Calculated properties

At the r²SCAN level, NO5ScY2Zr in P21 shows a net moment of 0.00 μB per atom. At the r2SCAN+rVV10 level, Y2Cu3As4 in P4/nmm shows a net moment of 0.00 μB per atom. According to r2SCAN+U, Ni2TiSiO6 in P-1 has an energy of formation of -2.39 eV per atom. At the r2SCAN+U level, aluminum molybdenum oxide (AlMo7O12) in R-3 shows a net moment of 0.00 μB per atom.